Simulation summary

Formula & Method & Remark & 0 K bond dissociation energy [eV] \\
\hline
the gas-phase dissociation AlH(AsH3) → Al(AsH3) + H & CCSD(T)//ωB97X-D3(BJ) & not checked against measurements; the neutral has a lower form & 3.03 \\